Calculated properties

Compound  Space group  System  Method  Remark  Result
hexagonal ScAl₂N₃  P6̄m2  uniaxial [11̄00] strain of +0.75%  r²SCAN  without LO-TO splitting  ω_max(Γ) 803 cm-1
Li2TeI6  P-31m  -  rVV10  -  bulk modulus 16 GPa
cubic RhNiP  F4̄3m  -  PBEsol  -  D(E) averaged from about 0.2 eV below to about 0.2 eV above EF 0.525 states/eV per atom; average electron speed at the Fermi level 4.537 10⁵ m/s; arithmetic mean of the Voigt and Reuss shear moduli 67.37 GPa; Hill Young's modulus EH 184.2 GPa; elastic modulus C11 332.6 GPa; elastic modulus C12 179.0 GPa
Nb3Mo2WB6  C2  -  r²SCAN  without LO-TO splitting  ω_max(Γ) 686 cm-1
TiCo4Cu3  I4/mmm  -  r²SCAN  doubtful  V/N 11.7 A^3/atom
tetragonal HfCuSi₂  P4/nmm  -  r2SCAN+SOC  -  formation energy per atom -0.47 eV atom⁻¹
trigonal ordered CdS₀.₇₅Se₀.₂₅  P3m1  -  Stillinger-Weber (force field)  -  V/N 25.5 A^3/atom
orthorhombic MnCuPtAu  Pmmm  -  r²SCAN  -  formation energy per atom -0.37 eV atom⁻¹
monoclinic ordered TiSi₀.₇₅Ge₀.₂₅  C2/m  -  PBEsol  -  D(E) averaged from about 0.2 eV below to about 0.2 eV above EF 0.572 states/eV per atom
monoclinic ordered In₀.₇₅Ga₀.₂₅Se₀.₇₅S₀.₂₅  Cm  +1.5% strain along [001], no Poisson relaxation  r2SCAN-L  -  computed direct gap Eg,dir 0.779 eV
rhombohedral Zr₂BTe  R3̄m  -  PBEsol  -  computed bandgap energy 0.00 eV
Sc3In3TiSe8  R-3m  -  PBEsol  without LO-TO splitting  ω_max(Γ) 287 cm-1
Sn2PtSe6  P-31m  -0.75% biaxial strain in the (0001) plane  rev-vdW-DF2  -  computed bandgap energy 0.62 eV
L10 MnRh  P4/mmm  -  r2SCAN+rVV10  -  net magnetization 2.08 μB per atom
monoclinic CaTi₂Se₅  C2  -  r²SCAN  -  mean first-shell distance at the Se site 2.540 angstrom
Ta2TiVN4  P4mm  -  PBEsol  -  V/N 9.8 A^3/atom